Computed values

With r²SCAN, we obtain for HgZn2SeTe2 in Imm2 (+1% uniaxial strain along [010], other dimensions held) a lowest optical phonon at the zone centre (negative if imaginary) of 27.03 cm⁻¹.
With PET-MAD-S 1.6+D3(BJ) (machine-learned potential), we obtain for CsPbSe3 in P-1 a lowest optical phonon at the zone centre (negative if imaginary) of 27.77 cm⁻¹.
With EAM (force field), we obtain for Fe4Ag5 in I4/mmm (constrained to the Fe4Pt5 lattice) a lowest optical phonon at the zone centre (negative if imaginary) of 81.99 cm⁻¹.
Calculations on SrBi2O6 in P-31m (+3% biaxial strain in the (10-10) plane) with r²SCAN yield a lowest optical phonon at the zone centre (negative if imaginary) of 86.24 cm⁻¹.
With r²SCAN, we obtain for BaSrMgAs2 in Cmc21 (external pressure of 2 GPa) a lowest optical phonon at the zone centre (negative if imaginary) of 67.13 cm⁻¹, a mean electronic relative permittivity of 7.819 and a long-wavelength refractive index (mean over directions) of 2.796.
Calculations on Mg2STe in P3m1 with r²SCAN yield a lowest optical phonon at the zone centre (negative if imaginary) of 66.79 cm⁻¹, a mean lattice thermal conductivity at 300 K of 11.71 W/(m K), a lattice thermal conductivity across the c axis at 300 K of 12.81 W/(m K), a lattice thermal conductivity along the c axis at 300 K of 9.500 W/(m K) and a mean lattice thermal conductivity at 300 K with a single isotope of each element of 12.40 W/(m K).
With r²SCAN, we obtain for Hg3Zn2Se5 in R3m a lowest optical phonon at the zone centre (negative if imaginary) of 16.07 cm⁻¹.
With r²SCAN, we obtain for B2 NiMn in Pm-3m (+1.6% uniaxial strain along [110]) a lowest optical phonon at the zone centre (negative if imaginary) of 251.9 cm⁻¹.
With PET-OMAD-S (machine-learned potential), we obtain for PbGe2Si5 in I-42m a lowest optical phonon at the zone centre (negative if imaginary) of 70.13 cm⁻¹.
Calculations on TaTiSi in I4/mmm with r²SCAN yield a lowest optical phonon at the zone centre (negative if imaginary) of 100.4 cm⁻¹.
Calculations on InSiS3 in P-31m (biaxially strained by -1% in the (0001) plane) with PET-MAD-S 1.6+D3(BJ) (machine-learned potential) yield a lowest optical phonon at the zone centre (negative if imaginary) of 61.06 cm⁻¹.
Calculations on NbPtSi2 in P4/nmm with HSE06 yield a lowest optical phonon at the zone centre (negative if imaginary) of 73.00 cm⁻¹.
With PBEsol, we obtain for InS in Pnnm (biaxially strained by +0.5% in the (001) plane) a lowest optical phonon at the zone centre (negative if imaginary) of 41.03 cm⁻¹, a mean electronic relative permittivity of 10.46 and a long-wavelength refractive index (mean over directions) of 3.235.
Calculations on ZnAsSe2S in P-1 (constrained to the ZnPSe2S lattice) with MACE-MPA-0+D3(BJ) (machine-learned potential) yield a lowest optical phonon at the zone centre (negative if imaginary) of 56.11 cm⁻¹.
With PBEsol, we obtain for HfNCl in R-3m a lowest optical phonon at the zone centre (negative if imaginary) of 105.0 cm⁻¹.
Calculations on Cd4SSeTe2 in R3m with PBEsol yield a lowest optical phonon at the zone centre (negative if imaginary) of 23.52 cm⁻¹.